the reaction cyclo[CH2CH2CH2CH2CH2CH2]* → cyclo[CH2CH2CH2CH2CH2CH]* + H* on Ru(10-15); RPBE//rev-vdW-DF2 (remark: not checked against measurements); reaction energy relative to isolated adsorbed species, without coadsorbate interactions -0.02 eV
the reaction Al(CH2CHCH2)(N(CH3)2)2* → Al(CH2CHCH2)(N(CH3)2)* + N(CH3)2* on Al/Co-terminated CoAl(110); optB88-vdW//rev-vdW-DF2 (remark: this method puts whole depositions too far uphill; the program warned about an electronic state); reaction energy relative to isolated adsorbed species, without coadsorbate interactions 0.29 eV
the reaction Cu(acac)2* → Cu(CH3C(O)CHC(CH2)O)(acac)* + H* on Al-terminated θ-CuAl2(001), acac: acetylacetonate; rev-vdW-DF2 (remark: this method puts whole depositions too far uphill; a bond is so stretched that an adsorbate may be little more than its pieces; the surface itself rearranges); reaction energy relative to isolated adsorbed species, without coadsorbate interactions -0.73 eV
Hf(NH)I2* fragmentation step giving HfI2* + NH* on a HfN(100) slab with an Hf/N mixed termination; rev-vdW-DF2 (remark: this method puts whole depositions too far uphill; the program warned about an electronic state); reaction energy relative to isolated adsorbed species, without coadsorbate interactions 1.63 eV
dissociation of adsorbed SiHI2 into adsorbed SiHI and I on Mo/Si-terminated tetragonal MoSi2(110); RPBE//rev-vdW-DF2 (remark: not checked against measurements); reaction energy relative to isolated adsorbed species, without coadsorbate interactions 0.08 eV
bare TiN(100), reaction MoCl5 → MoCl4* + Cl* at a full inhibitor layer of trichloro(propyl)silane (bound by Si(nPr)Cl3 → SiC3H7Cl2* + Cl*; 1.7 per nm²), less one molecule per cell,, 1.78 nm² cell; r²SCAN+rVV10 (remark: not checked against measurements; its electronic state is in doubt); energy of the adsorbed products relative to the separated reactants -5.71 eV
the reaction SiI2* → SiI* + I* on Si-terminated ZrSi2(021) (axes c < a < b); optB88-vdW//rev-vdW-DF2 (remark: not checked against measurements); reaction energy relative to isolated adsorbed species, without coadsorbate interactions -1.00 eV
cyclo[CCHCH(O)CHCH]* → cyclo[CCCH(O)CHCH]* + H* on Ir(211); RPBE//rev-vdW-DF2 (remark: not checked against measurements); reaction energy relative to isolated adsorbed species, without coadsorbate interactions 0.02 eV
the reaction Mo((CH3)3CN)2(N(CH3)2)* → Mo((CH3)3CN)2* + N(CH3)2* on Mo/N-terminated β-Mo2N(001); RPBE//rev-vdW-DF2 (remark: this method puts whole depositions too far uphill; the program warned about an electronic state); reaction energy relative to isolated adsorbed species, without coadsorbate interactions -0.28 eV
*SiBrI3 → *SiBrI2 + *I on t-WSi2(112) (tetragonal phase, Si-terminated); rev-vdW-DF2 (remark: not checked against measurements; an adsorbate has partly split); reaction energy relative to isolated adsorbed species, without coadsorbate interactions -0.41 eV
methylated a-SiO2 slab modeling SiOCH, bearing 2.8 Si-CH3 groups and 1.4 OH groups per nm², reaction OH* + iPrOH → OiPr* + H2O (iPrOH = isopropanol), 1.45 nm² supercell; HSE06-D3(BJ)//r²SCAN+rVV10 (remark: not checked against measurements; one patch of a glass that a learned potential made; the slab may have a lower form); energy of the adsorbed products relative to the separated reactants -0.57 eV; net reaction energy with reactants and products at infinite separation -0.32 eV; desorption energy E_des of the gas-phase product 0.25 eV
amorphous TiO2 surface with an OH density of 4.1 nm⁻², reaction O-H* + HfCl4 → O-HfCl3* + HCl at a full inhibitor layer of butanethiol (bound by BuSH + OH* → C4H9S* + H2O; 2.7 per nm²), 1.46 nm² supercell; ωB97M-V//r²SCAN+rVV10 (remark: not checked against measurements; one patch of a glass that a learned potential made); energy of the adsorbed products relative to the separated reactants -1.16 eV; net reaction energy with reactants and products at infinite separation -0.59 eV